Compound, Space group, Case, Functional, Remark, Result
Cu4Si2Ti3, "P-62m, no. 189", same cell size and shape as Ti3Cu4Ge2, HSE12s, -, density of states within about 0.2 eV of the Fermi level 0.387 states/eV per atom
Sc2ZrNbGe2, P-4m2, -, LAK, -, density of states within about 0.2 eV of the Fermi level 0.657 states/eV per atom
RuB, P-6m2, -, revTPSS, -, density of states within about 0.2 eV of the Fermi level 0.265 states/eV per atom; mean Fermi velocity 6.811 10⁵ m/s
Mg4LaAl3, P4/mmm, -, DFT-PBEsol, -, density of states within about 0.2 eV of the Fermi level 0.390 states/eV per atom; shear modulus (Hill average) 28.43 GPa; Young's modulus (Hill average) 71.56 GPa; elastic constant C11 77.36 GPa; elastic constant C12 37.81 GPa; elastic constant C13 32.65 GPa
PbHgS2, Amm2, -, SCAN+rVV10, -, density of states within about 0.2 eV of the Fermi level 0.367 states/eV per atom; mean Fermi velocity 3.538 10⁵ m/s
Sr2NiGe, R3m, -, DFT-HSE06, -, density of states within about 0.2 eV of the Fermi level 0.594 states/eV per atom; mean Fermi velocity 3.616 10⁵ m/s
RhTi3, "Fm-3m, no. 225", -, r2SCAN-L, "not the ground state; doubtful: the cells may be in different spin or electronic states, so their differences needn't come from the stated change", density of states within about 0.2 eV of the Fermi level 0.791 states/eV per atom; mean Fermi velocity 2.149 10⁵ m/s
NbAsP, P4/nmm, -, HSE03, -, density of states within about 0.2 eV of the Fermi level 0.362 states/eV per atom
Sc2NiAl, P4/mmm, on the lattice of Sc2NiIn, DFT-HSE06, -, density of states within about 0.2 eV of the Fermi level 0.438 states/eV per atom
Au2Ta, "P63/mmc, no. 194", same cell size and shape as TaRh2, DFT-HSE06, -, density of states within about 0.2 eV of the Fermi level 0.425 states/eV per atom
MoB, I41/amd, -0.8% biaxial strain in the (100) plane, OFR2, -, "density of states within about 0.2 eV of the Fermi level 0.333 states/eV per atom; energy relative to the unstrained cell 2.752 meV/atom; mean in-plane stress, positive in tension -5.099 GPa"
B2 CuPd, "Pm-3m, no. 221", -, DFT-r2SCAN, -, "density of states within about 0.2 eV of the Fermi level 0.819 states/eV per atom; mean Fermi velocity 3.448 10⁵ m/s; Drude plasma energy (mean over directions) 5.968 eV; resistivity times mean free path, ρλ (mean over directions) 9.697 10⁻¹⁶ Ω m²"
CoInPtSc, "F-43m, no. 216", -, DFT (LDA), -, density of states within about 0.2 eV of the Fermi level 0.592 states/eV per atom; mean Fermi velocity 3.910 10⁵ m/s; spin polarisation near the Fermi level -12.30 %; largest spin moment on one atom 0.838 μB
WS, P-6m2, -, DFT (LDA), -, density of states within about 0.2 eV of the Fermi level 0.808 states/eV per atom; mean Fermi velocity 6.022 10⁵ m/s
MoRu2Ti, "Cmcm, no. 63", -, r2SCAN+SOC, -, density of states within about 0.2 eV of the Fermi level 0.836 states/eV per atom
Rb3AgTe, P63/m, -, HSE12s, doubtful, density of states within about 0.2 eV of the Fermi level 0.400 states/eV per atom
AgIr2Ru3, "P3m1, no. 156", -, DFT-r2SCAN, -, "density of states within about 0.2 eV of the Fermi level 0.938 states/eV per atom; Drude plasma energy (mean over directions) 7.169 eV; Drude plasma energy (in the basal plane) 8.089 eV; Drude plasma energy (along c) 4.829 eV; resistivity times mean free path, ρλ (mean over directions) 5.727 10⁻¹⁶ Ω m²; resistivity times mean free path, ρλ (in the basal plane) 4.449 10⁻¹⁶ Ω m²"
HfAuZn2, F-43m, -, DFT-r2SCAN, -, "density of states within about 0.2 eV of the Fermi level 0.310 states/eV per atom; mean Fermi velocity 7.541 10⁵ m/s; Drude plasma energy (mean over directions) 5.574 eV; resistivity times mean free path, ρλ (mean over directions) 13.15 10⁻¹⁶ Ω m²"
CrB-type BV, "Cmcm, no. 63", "(100) biaxial strain, ε_∥ = +2.4%, ε_⊥ = 0", DFT-r2SCAN, -, "density of states within about 0.2 eV of the Fermi level 0.315 states/eV per atom; mean Fermi velocity 3.965 10⁵ m/s; energy relative to the unstrained cell 22.57 meV/atom; mean in-plane stress, positive in tension 15.88 GPa"
Rh2Ta, "Cmmm, no. 65", -0.8% (001) biaxial strain, rVV10, -, density of states within about 0.2 eV of the Fermi level 0.514 states/eV per atom
HfGe2, Cmcm, -1% uniaxial strain along [001], mTASK, -, density of states within about 0.2 eV of the Fermi level 0.250 states/eV per atom
TiCuAl, Imma, -, DFT-HSE06, -, density of states within about 0.2 eV of the Fermi level 0.356 states/eV per atom; spin polarisation near the Fermi level 12.13 %; largest spin moment on one atom 1.200 μB
AgAuIn4, P4/mmm, on the lattice of NiAuIn4, DFT (LDA), -, density of states within about 0.2 eV of the Fermi level 0.320 states/eV per atom
MoPt, "P4/mmm, no. 123", -, r2SCAN+SOC, -, density of states within about 0.2 eV of the Fermi level 0.783 states/eV per atom
Au2IrMg3, "P4/mmm, no. 123", -, DFT (LDA), -, density of states within about 0.2 eV of the Fermi level 0.281 states/eV per atom
NbRhAl2, P4/mmm, -, DFT-r2SCAN, -, density of states within about 0.2 eV of the Fermi level 0.356 states/eV per atom; mean Fermi velocity 5.201 10⁵ m/s; shear modulus (Hill average) 92.85 GPa; Young's modulus (Hill average) 237.2 GPa; elastic constant C11 311.5 GPa; elastic constant C12 103.9 GPa
MoRuTaTi, "P4mm, no. 99", -, DFT (LDA), -, density of states within about 0.2 eV of the Fermi level 0.732 states/eV per atom; mean Fermi velocity 4.074 10⁵ m/s
Si2TiW, "Imm2, no. 44", -, rMS-RPBEl, -, density of states within about 0.2 eV of the Fermi level 0.344 states/eV per atom; mean Fermi velocity 5.453 10⁵ m/s
AgPtTi, "P4/nmm, no. 129", -, vdW-DF2, -, density of states within about 0.2 eV of the Fermi level 0.586 states/eV per atom
CsCl-type CoSi, "Pm-3m, no. 221", -, WC, -, density of states within about 0.2 eV of the Fermi level 0.897 states/eV per atom; mean Fermi velocity 2.544 10⁵ m/s; spin polarisation near the Fermi level -56.07 %; largest spin moment on one atom 0.519 μB
B4YZr, "P6/mmm, no. 191", -, LDA (VWN), -, density of states within about 0.2 eV of the Fermi level 0.243 states/eV per atom
Au4In3Sn, "Im-3m, no. 229", -, DFT-r2SCAN, -, density of states within about 0.2 eV of the Fermi level 0.362 states/eV per atom